Formula & Symmetry & System & Method & Result \\
\hline
Y$_2$H$_2$BrI$_3$ & P3m1 & ordered, space group P3m1, 20% unlike pairs & r²SCAN+D3(BJ) & computed band gap 3.34 eV \\
In$_4$BN$_4$As & R3m & at p = 1 GPa & DFT (r2SCAN) & reflectance at 589 nm 30.45 %; refractive index at 589 nm 2.288; extinction coefficient at 589 nm 1.532; refractive index at 193 nm 1.710; extinction coefficient at 193 nm 1.263 \\